H interstitial near the SiO2/4H-SiC(1-100) interface, interface 2, 5.6 Å into a-SiO2, charge +1: bonded to 1 O, charge -1: bonded to 1 O, EF at VBM of 4H-SiC, against gas-phase H2 molecules by HISS (remark: one site in one model; not checked against measurements) => E_form(q = +1) -0.95 eV
Al3O3N in non-crystalline form, reaction Al-O + NH3 → Al-NH2 + H-O of one molecule with one Al-O bond, at one 1.78 Å bond picked for a low transition state and for a low product, with the attacked Al bonded to 4 O and 1 N, and the leaving O to 3 Al at angles of 131° and 134° to the bond by PBE0-D3(BJ) on r2SCAN+rVV10 geometries (remark: a learned potential made the glass) => computed Γ-point band gap of the cell before the molecule is introduced 5.47 eV, computed cell bandgap at the Γ point with the molecule adjacent, prior to reaction 5.54 eV
In-Ga-O in the amorphous phase (In:Ga at. ratio 1:5), Ga atom (neighbours O at 1.84, 1.87, 1.87, 1.87 and 2.25 Å; nearest metal Ga at 2.90 Å; 5.66 Å from the defect) at an O vacancy holding one H (charge 0; as H on metal; the missing O was bonded to 4 Ga; nearest metals Ga at 1.9 Å, Ga at 2.1 Å, Ga at 2.5 Å, Ga at 2.5 Å and Ga at 2.6 Å) by r2SCAN (remark: a learned potential made the glass; it may ionize in a larger cell; this form is never the stable one in HSE06) => local s spin magnetization inside the PAW sphere 0.006 electrons, α minus β p-electron population in the atom's PAW sphere 0.004 electrons, net spin of d character in the atom's projector augmented-wave sphere 0.001 electrons
isolated Zr atom on a single MoSe2 layer by rev-vdW-DF2 (remark: the same calculation in r2SCAN+rVV10 missed its lab check on metal adatoms; a closer site of lower spin may have been missed; the adatom is metastable, as it's lower once it enters or rearranges the surface) => adsorption energy referenced to the isolated gas-phase atom (negative if bound) -2.576 eV
quartz (silica) [#154], aluminum–arsenic complex (Al_Si–As_Si), μ_tot(q = 0) = 0 μB, μ_tot(q = -1) = 1 μB by HISS (remark: one charge is never the lowest (negative U); such values missed their lab check) => PL FWHM (0 K, hole capture, initial charge -1) 0.76 eV
Si3H8* dissociating to SiH3SiH2SiH2* + H* on Co/Si-terminated CoSi(100) at 2.6 acac/nm², 1.56 nm² cell, acac: acetylacetonate by r2SCAN+rVV10//rev-vdW-DF2 (remark: the same calculation in rev-vdW-DF2 missed its lab check on clean surfaces' barriers; an adsorbate has partly split; it may split as it lands; the slab's lower magnetic state isn't used) => activation barrier relative to the adsorbed reactant 0.78 eV
clean Ru(0001), Hf atom (bonded to O and 7 C, and to 3 Ru of the surface) of intact adsorbed Hf(MeCp)2Me(OMe), adsorbed at a surface density of 0.63 × 10¹⁴ per cm² by RPBE ΔSCF on r2SCAN+rVV10 geometries (remark: not checked against measurements; partly dissociated, with a bond stretched by over 18%; at best metastable, as a reacted form is lower; less sure for a transition metal in a compound) => core-level Hf 4f7/2 binding-energy shift (relative to Hf bonded to O and 11 C in gaseous Hf(MeCp)2Me(OMe), after adding the adsorbate-free surface's work function) -0.36 eV
the second transition state in the aqueous cleavage of the Si-N bond of SiF3-NHSiH3 (a cluster model of silicon nitride) by acid hydrolysis with H3O⁺, 4 further explicit waters, etchant at 1 mol/L, associative path; at this point: 2 H transfers by B3LYP-D4/C-PCM => interatomic distance r(Si-N) for the bond to the departing group 1.784 Å, abs(ν_imag) 956 cm^-1
thermal ALD of Ti5Si3 from sequential [Ti(N(CH3)2)4] and then SiH2I2 pulses on mixed Si/Ti-terminated Ti5Si3(0001), doses: 10 Pa for 2 s then 100 Pa for 10 s, with 5 s purges by a mean-field microkinetic model on r2SCAN+rVV10//rev-vdW-DF2 (worse than guessing on published processes) (remark: this model missed its lab check; the model has no sink for the precursor's carbon, so any that stays limits growth; no growth of Ti5Si3; that may be false, as this functional puts deposition too far uphill; not yet steady) => net number of Si atoms deposited per unit area per cycle at 200 °C 0.00 atoms/nm², net number of Ti atoms deposited per unit area per cycle at 200 °C 0.00 atoms/nm²
hydrogen-passivated Si0.5Ge0.5(100)-2×1 surface (one H on each dimer atom), Zr atom (in C9H17N2Zr; bonded to 2 N and 5 C, and to Si of the surface) of the adsorbed product of the step Si-H* + ZrCp(NMe2)3 → Si-Zr(C5H5)(NMe2)2* + HNMe2, adsorbed at a surface density of 0.82 × 10¹⁴ per cm² by r2SCAN on r2SCAN+rVV10 geometries (remark: one random arrangement of the alloy; the product may have lower forms) => Bader charge on Zr in the ground state 2.11 e, final-state partial charge on Zr from Bader analysis, including the charge of the core hole 1.88 e, ΔN_Bader of the adsorbate (core-hole state minus ground state, overestimates charge transfer) 0.44
gas-phase proton-transfer reaction SiH2ClCH3 + H2 → SiH3Cl + CH4 by ωB97M-V//ωB97X-D3(BJ) => enthalpy change of the reaction at 298 K -4.9 kJ mol⁻¹, reaction Gibbs free energy (T = 100 °C, p = 1 bar) -8.2 kJ mol⁻¹, reaction Gibbs free energy (T = 200 °C, p = 1 bar) -8.5 kJ mol⁻¹, reaction Gibbs free energy (T = 300 °C, p = 1 bar) -8.4 kJ mol⁻¹, reaction Gibbs free energy (T = 400 °C, p = 1 bar) -7.9 kJ mol⁻¹
In-Ga-O in the amorphous phase (In:Ga at. ratio 1:1), O atom (neighbours Ga at 1.88 Å (which has 4 O), Ga at 1.98 Å (5 O), In at 2.20 Å (5 O), In at 2.61 Å (5 O); 2.25 Å from the defect) at an O vacancy (charge 0; the missing O was bonded to 3 In and 1 Ga; nearest metals In at 1.7 Å, In at 2.0 Å, In at 2.4 Å, Ga at 2.4 Å and Ga at 3.4 Å), smeared by 1 eV, energy axis anchored to the peak position measured for ZnO by r2SCAN with half a core hole (remark: such values missed their lab check; a learned potential made the glass) => E_onset (O K-edge, σ = 0.25 Mb) 531.20 eV, O K-edge XAS intensity-weighted average energy (IWAE, 528–548 eV) 538.52 eV, O K-edge XAS peak position (1st of 4 peaks) 532.2 eV, position of the 2nd of 4 oxygen K-edge absorption peaks 535.2 eV, O K-edge absorption peak energy (3rd of 4 peaks) 538.2 eV, energy position of peak 4 of 4 in the O K-edge X-ray absorption near-edge structure 539.7 eV
gas-phase silylation Cu(P(CH3)3)(acac) + Si2H6 → Cu(P(CH3)3)(SiH3) + SiH3OC(CH3)(CHC(CH3)(O)), acac: acetylacetonate by r2SCAN-D4//ωB97X-D3(BJ) (remark: not checked against measurements) => enthalpy of activation at 298 K (singlet pathway, from separated reactants) 61.2 kJ mol⁻¹
clean TiN(100), ordered monolayer of C6H6O (R-OH → RO* + ½ H2, R = phenyl), areal density 3.2 nm⁻², 2-molecule supercell by rev-vdW-DF2 (remark: not checked against measurements; a ring has leant over, and binds through its carbons) => reaction energy per molecule relative to the uncoated surface and gas-phase molecules (negative = favorable) -1.80 eV, areal reaction energy ΔE/A (uncoated surface and gas as reference, ΔE < 0 favorable) -5.8 eV/nm²
missing O atom with S added, near the boundary of amorphous HfO2 on amorphous In3GaZn2O8, 0.1 Å into the a-HfO2 from interface 1 by HISS (remark: one site in one model; a metastable level in HSE06; the glass itself may hold the carrier; the defect moves or rebonds away from this site; includes a wider rearrangement of the stack; its depth differs with its charge; the same calculation in HSE06 missed its lab check) => +5/+4 trap level above the valence band edge of amorphous In3GaZn2O8 0.76 eV, +4/+3 trap level above the valence band edge of amorphous In3GaZn2O8 2.84 eV
gas-phase ligand redistribution reaction SiH(CH3)2(N(CH3)2) + SiH4 → SiH2(CH3)(N(CH3)2) + SiH3CH3 by CCSD(T)//ωB97X-D3(BJ) (remark: not checked against measurements) => enthalpy change of the reaction at 298 K 7.2 kJ mol⁻¹
near-interface oxygen vacancy in a-La2O3/a-HfO2, 5.8 Å into a-La2O3 from interface 2, 4 La neighbors, EF = E_VBM(a-La2O3), O2 molecule reference by HISS (remark: one site in one model; not converged with the cell's size; not checked against measurements) => E_form(q = +1) 2.17 eV
Mg_Hf in the TiN(001)/a-HfO2/TiN(001) stack, distance to the outermost electrode plane 2.4 Å, interface 1, neighbours: 1 N, 5 O, sheet density 8.6×10¹³ cm⁻² by PBEsol (remark: one site in one model) => change in the electrode's Bader electron count caused by the defect -0.81, Q_Bader(Mg) 1.74 e
Al3Zr (zirconium trialuminide) [#139], isolated 1.22 nm thick (101) slab, D0_23, 25 layers, both faces aluminum-terminated, cutting plane 0.49 Å above the next aluminum layer, 300 K, conduction along [010] by PBEsol + non-self-consistent spin-orbit coupling on rescaled r2SCAN geometries (remark: not checked against measurements) => Sharvin conductance per unit width with EF shifted by -0.2 eV 6.85 G₀/nm, Sharvin conductance per unit width with EF shifted by -0.1 eV 6.77 G₀/nm, Sharvin conductance per unit width with EF shifted by +0.1 eV 5.22 G₀/nm, Sharvin conductance per unit width with EF shifted by +0.2 eV 5.08 G₀/nm
ZrN (zirconium nitride) [#225], random distribution of Ta on the Zr sublattice, Zr-site fraction 24%, overall site fraction 12.0/100 by PBEsol => RMS atomic displacement from lattice sites 0.04 Å, largest principal strain against the perfect crystal at equal volume, in any cell, uncertain by up to 2 points 0.2 %
BN (boron nitride) [#216], beryllium–beryllium complex (Be_B–Be_B), charge 0, atom: Be with 4 N at 1.62 to 1.71 Å, part of the defect by r2SCAN (remark: the ground state's spin is unsure) => ground-state Bader charge of Be 1.66 e
In-Ga-O in the amorphous phase (In:Ga at. ratio 1:2), O atom (bonded to 1 In and 2 Ga; 2.32 Å from the defect) at an O vacancy with one H 3.6 Å away (charge -1; as H on metal; the missing O was bonded to 1 In and 2 Ga; the metals nearest to the vacant site are In at 1.5 Å, Ga at 1.7 Å, In at 2.5 Å, Ga at 3.0 Å and Ga at 3.3 Å) by r2SCAN (remark: such values missed their lab check; a learned potential made the glass; metals trap two of the electrons, and in HSE06 such forms are almost never as stable as charge +1) => NQCC C_Q for ¹⁷O 3.77 MHz, asymmetry parameter of the nuclear quadrupole interaction 0.55
F-decorated O vacancy close to the interface of Si4O5N2 on Si(001), 1.5 Å into the a-Si4O5N2 from interface 1 by HSE06 (remark: one site in one model; shallow levels aren't counted; the passivant doesn't stay bonded at the defect) => ground-state charge state in the p-type limit (EF at the Si VBM) 1 e, q at EF = E_CBM of Si -1 e
clean Mo(110), F atom (bonded to Ta) of intact adsorbed TaF5, adsorbed at a surface density of 0.89 × 10¹⁴ per cm² by RPBE ΔSCF on r2SCAN+rVV10 geometries (remark: not checked against measurements; partly dissociated, with a bond stretched by over 18%) => ΔEB(F 1s) + Φ(adsorbate-free surface), relative to the average over 5 F bonded to Ta in gaseous TaF5 -3.80 eV
HfZrO4 (HZO) [#7], lanthanum–tantalum complex (La_Zr–Ta_Hf), polar orthorhombic phase, Hf and Zr in alternate (001) planes, charge +1, spin 1/2, about C1 symmetry, nucleus: Hf with 7 O at 2.02 to 2.28 Å, 4.02 Å from the atom with the most spin by PBEsol on HSE06 geometries (remark: a lower, rearranged state exists; the isotropic part lacks core polarization) => ¹⁷⁷Hf Fermi contact hyperfine interaction 8.39 MHz, axial part (A∥ − A_iso)/2 of the ¹⁷⁷Hf hyperfine tensor 5.36 MHz
gas-phase protolysis Hf(N(CH3)2)3Cp + CH3OH → Hf(N(CH3)2)3(CH3O) + CpH by transition-state theory with Eckart tunneling on r2SCAN-D4//ωB97X-D3(BJ) (remark: the same calculation in ωB97M-V missed its lab check on rates; part of the path wasn't followed, so the barrier may be higher) => log₁₀ of the second-order rate constant (cm³ molecule⁻¹ s⁻¹) in the infinite-pressure limit at 100 °C -19.1, log₁₀ of the second-order rate constant (cm³ molecule⁻¹ s⁻¹) in the infinite-pressure limit at 200 °C -18.3, log₁₀ of the second-order rate constant (cm³ molecule⁻¹ s⁻¹) in the infinite-pressure limit at 300 °C -17.7, log₁₀ of the second-order rate constant (cm³ molecule⁻¹ s⁻¹) in the infinite-pressure limit at 400 °C -17.2
monoclinic hafnium oxide [#14], rhodium dopant on a hafnium site (Rh_Hf), charge +2, spin 3/2, about C1 symmetry, nucleus: O with 1 Rh at 1.85 Å and 2 Hf at 2.25 to 2.45 Å, 1.85 Å from the atom with the most spin by HSE06 (remark: a lower, rearranged state exists) => isotropic ¹⁷O HFCC -14.7 MHz, ¹⁷O anisotropic HFCC A_aniso (A∥ = A_iso + 2A_aniso) 13.2 MHz, e²qQ/h for ¹⁷O -3.53 MHz, nuclear quadrupole coupling asymmetry η 0.27, net spin within the atom's Voronoi cell 0.478 electrons, integrated s spin density inside the atomic PAW sphere 0.009 electrons
bare Cu(111), C atom (bonded to 2 H and 2 C; one of 2 alike) of intact adsorbed BuSH, coverage 1.14 per nm² by r2SCAN ΔSCF on r2SCAN+rVV10 geometries (remark: not checked against measurements; the hole is probably overscreened in this small cell) => core-level C 1s binding-energy shift (relative to C bonded to 2 H and 2 C in gaseous BuSH, the lower in binding energy of 2 such, after adding the adsorbate-free surface's work function) -0.84 eV, initial-state part of the C 1s shift (relative to C bonded to 2 H and 2 C in gaseous BuSH, the lower in binding energy of 2 such, after adding the adsorbate-free surface's work function) 0.94 eV, final-state (screening) part of the C 1s shift (relative to C bonded to 2 H and 2 C in gaseous BuSH, the lower in binding energy of 2 such, after adding the adsorbate-free surface's work function) -1.78 eV
iPrOH adsorbed on bare wurtzite ZnO(10-10), undissociated, 0.75 molecules/nm² by rev-vdW-DF2//r2SCAN+rVV10 => adsorption energy, defined as E(adsorbate/surface) − E(surface) − E(free adsorbate) -1.44 eV
Ge (germanium) [#227], Co_Ge at the perfect screw dislocation, Burgers vector 1/2⟨110⟩, line along ⟨110⟩, core structure: glide set, reconstructed with a double period, one defect per 16.1 Å of line by HSE06 on r2SCAN geometries (remark: not checked against measurements; an electronic state is unsure) => equilibrium charge state q at the dislocation core for EF = E_VBM + 48% of Eg -1 e, most stable charge state in the bulk with the Fermi level 48% of the way up the gap -2 e, 0/-1 charge-state transition energy at the dislocation core, referenced to the bulk valence band edge 0.20 eV, Fermi level above the bulk VBM at which the defect in the bulk changes between charge states 0 and -1 0.11 eV, Fermi level above the bulk VBM at which the defect in the bulk changes between charge states -1 and -2 0.25 eV
am-Ga2O3, O atom (bonded to 3 Ga; 3.29 Å from the defect) at interstitial H (charge -1; as H on metal; nearest metals Ga at 1.6 Å, Ga at 1.9 Å, Ga at 2.9 Å, Ga at 3.0 Å and Ga at 3.4 Å) by r2SCAN (remark: not checked against measurements; a learned potential made the glass; usually not the lowest form at this charge; includes a lasting rearrangement of the glass; without the cell's charged background, about 0.2 eV higher per unit of positive charge; with the core hole its sign may differ) => initial-state ΔBE(O 1s) vs. the O mean in the defect-free film -0.80 eV, O 1s BE shift (initial state only, same atom, defective minus pristine) -0.07 eV
amorphous multicomponent oxide with In, Ga and Zn cations in a mole ratio of 10:1:1, In atom (bonded to 4 O; to 5 O without the defect; 2.14 Å from the defect) at an O vacancy with one H 2.7 Å away (charge -1; as H on metal; the missing O was bonded to 3 In; the metals nearest to the vacant site are Ga at 1.6 Å, In at 2.1 Å, In at 2.1 Å, In at 2.2 Å and In at 3.9 Å) by r2SCAN (remark: such values missed their lab check, which had only other elements; a learned potential made the glass; it may ionize in a larger cell; metals trap two of the electrons, and in HSE06 such forms are almost never as stable as charge +1) => QCC C_Q for In-115 206 MHz, asymmetry parameter of the nuclear quadrupole interaction 0.83